formula  space group  system  method  remark  result
ZnSe  -  thin (110)-oriented layer, roughly 8 Å in thickness, outermost Se sites occupied by O  DFT-LDA  -  ionization energy 5.78 eV
Sc3BiO4Se2  Amm2, orthorhombic  -  SevenNet-0 (machine-learned potential)  -  highest Γ-point phonon frequency of the simulation cell 590.1 cm⁻¹
zinc-blende HgSe  F-43m  (110) surface, 4.4 Å film  PBE+D3(BJ)  doubtful: it includes the strain energy of another functional's geometry  E_surf 0.26 J/m²
ordered Ga0.8Al0.2P (100)  I-4, tetragonal  17.4 Å slab  PET-OMAD-S (machine-learned potential)  -  E_surf 1.25 J/m²